First-principles data

r2SCAN predicts that cubic perovskite thallium magnesium fluoride has a net spin moment of 0.00 μB/atom. PBEsol predicts that +2.5% strained Si(111) with a mixed 2:1 CH₃/H termination has a ΔE_graft of 0.230 eV per site.